Computed values

transition-state theory on rev-vdW-DF2//r²SCAN+rVV10 predicts that the reaction O-H* + SiH3(NSi2H6) → O-SiH2(NSi2H6)* + H2 on a-SiO2 slab with 4.1 surface OH per nm² (1.45 nm² cell, gas at 10 Pa) (remark: this method missed its lab check on sticking probabilities; one patch of a glass that a learned potential made; the slab has a lower form; with estimated vibrations) has a log10 of the net rate per site in s⁻¹ at 150 °C, for this reaction in the absence of competing ones of -10.8, a log10 of the net rate per site in s⁻¹ at 250 °C, for this reaction in the absence of competing ones of -9.2, a log10 of the net rate per site in s⁻¹ at 350 °C, for this reaction in the absence of competing ones of -8.1 and a log10 of the net rate per site in s⁻¹ at 450 °C, for this reaction in the absence of competing ones of -7.2.